Calculated properties

formula; space group; functional; remark; total energy with respect to the P42/nmc structure [meV/atom]
hexagonal Se2Zr; P63/mmc, no. 194; DFT (LDA); doubtful: it includes the strain energy of another functional's geometry; -77.20